Simulation summary

MACE-MPA-0 (machine-learned potential) run on Th3Tl5 (Cmcm, orthorhombic), Au_{Tl} (site 2 of 3), 1/20 substitution finished: substitutional energy = -0.76 eV